Crystal  Symmetry  System  Method  Remark  Result
Ca-Au-Zn compound Ca2Au3Zn6  P31m  neutral calcium monovacancy, 33-atom cell, μi = μi(pure element)  PBEsol  doubtful  formation energy E_f 3.28 eV
Y3Pt4Ge4 (yttrium platinum germanide)  C2/m  neutral germanium monovacancy (3-fold site), 33 atoms/cell  PBEsol  -  mean density of states in a window of roughly ±0.4 eV centred on EF 0.407 states/eV per atom
fluorite-type PtAl2  Fm-3m  Ag substituting for Al, 1 in 16  r²SCAN+rVV10  -  mean density of states in a window of roughly ±0.4 eV centred on EF 0.374 states/eV per atom
beta-InSe  P63/mmc  Mo substituting for In, 1 in 16  TASK  doubtful: the run may have ended in a false, metastable or unconverged electronic or spin state  total spin moment per cell 1 μ_B; largest on-site spin moment 1.024 μ_B